Formula & Space group & Functional & Result \\
\hline
Ca4Al5Si6 & Cmc21 & DFT (r2SCAN) & mean Ca Bader volume 13.9 Å3; mean Al Bader volume 10.1 Å3; mean Si Bader volume 34.5 Å3 \\
YAgGe & P$\bar{6}$2m & DFT (r2SCAN) & absorption cross section per unit volume of a small sphere in water from 400 to 700 nm 11 μm²/μm³; absorption cross section per unit volume of a small sphere in water from 700 to 1350 nm 3.7 μm²/μm³ \\